Calculated properties

Task: estimate the LDA result for TaTi3Si4 (space group Pmmm) (-2.4% biaxial strain in the (100) plane).
Answer: mean atomic volume 13.9 Å3/atom